First-principles data

Calculations on I4/mmm TiAl3(001) on F-43m HfPdSn(110) with r2SCAN+rVV10 (remark: this method failed a lab check: work of separation) yield an interfacial work of separation of 3.08 J/m2.

Calculations on the AlTi4N3(0001)/BaZnOS(010) interface with r2SCAN+rVV10 (remark: this method failed a lab check: work of separation) yield an interfacial work of separation of 1.82 J/m2.

Calculations on Al0.75In0.25N/In0.125Al0.375Ga0.5N grown on GaN(0001) with HSE06 with spin–orbit coupling yield a calculated energy gap of the first layer of 3.569 eV.

Calculations on the hexagonal BN(0001)/CrN(100) heterojunction with r2SCAN+rVV10 with HSE06 band edges yield a valence band offset ΔEv (positive if lower in the substrate) of -2.26 eV and a conduction band offset ΔEc (positive if lower in the substrate) of 1.64 eV.

Calculations on GaSb0.0625P0.9375/Al0.9375In0.0625P grown on GaAs0.3125P0.6875(001) with HSE06 with spin–orbit coupling yield a conduction band offset ΔEc (positive if lower in the first layer) of -0.477 eV, a valence band offset ΔEv (positive if lower in the second layer) of 0.770 eV, a calculated energy gap of the first layer of 1.915 eV and a calculated energy gap of the second layer of 2.208 eV.

Calculations on monolayer WSTe stacked on monolayer W0.75Mo0.25Se2 with HSE06 with r2SCAN's spin-orbit shift yield a calculated energy gap of the bottom layer of 1.741 eV and a calculated energy gap of the top layer of 1.649 eV.

Calculations on Be(0001) on top of Nb-terminated NbB2(0001) (aluminium diboride type) with r2SCAN+rVV10 yield an interfacial work of separation of 4.66 J/m2, a W_adh (upper limit 2 × metal surface energy) of 3.99 J/m2, a wetting angle of 0 ° and an interface distance d_int of 1.95 Å.

With r2SCAN+rVV10, we obtain for TiN(001) on top of TaN-terminated Ta2N(−12−11) (ε-Fe2N type) an interfacial work of separation of 3.26 J/m2, a W_adh (upper limit 2 × metal surface energy) of 3.26 J/m2, a wetting angle of 34 ° and an interface distance d_int of 2.07 Å.

Calculations on S_Si substitutional defect at the Si(110)/C49-TiSi2(021) interface (sheet concentration of 1.19×10¹⁴ atoms/cm²) with DFT-HSE06 (remark: another sort of site lies lower; an idealized interface; the same calculation in r2SCAN failed its lab check) yield a dopant-induced shift of the electron Schottky barrier of -0.01 eV.

With r2SCAN+rVV10, we obtain for the SiO2(001) (P4_12_12)/HfN(100) interface (remark: an idealized interface; this method failed its lab check) an inverse interfacial capacitance density in the optical limit of 3.4 m²/F and an excess equivalent oxide thickness Δteq at fixed ionic positions of 1.2 Å.

With r2SCAN with HSE06 band edges, we obtain for GaN(0001) with a Nb6C5 overlayer (remark: this method failed its lab check) a Schottky barrier height for electrons of 1.24 eV and a Schottky barrier height for holes of 1.91 eV.

Calculations on Pb(111) on top of OsB2(110) (ruthenium diboride type) with r2SCAN+rVV10 yield an interfacial work of separation of 1.48 J/m2, a W_adh (upper limit 2 × metal surface energy) of 0.93 J/m2, a wetting angle of 0 ° and an interface distance d_int of 2.42 Å.